1. TlTeS (#1): HSE06 with spin-orbit coupling fraction of the CBM spin texture along a single axis (HSE06) 63 %, HSE06 spin splitting at the conduction band minimum 7 meV, HSE06+SOC band gap 1.20 eV, single-axis spin fraction at the valence band edge in HSE06 99 %, valence-band-edge spin splitting calculated with HSE06 71 meV, linear-in-k spin-splitting parameter of the valence band edge from HSE06 0.59 eV Å